DFT results

GGA-PBEsol run on isolated Ru atom on Cu(100) precovered with 1/4 monolayer of I (remark: the same calculation in r2SCAN+rVV10 missed its lab check on metal adatoms; the added element's arrangement is assumed) finished: adsorption energy from the free atom (negative if bound) = -4.913 eV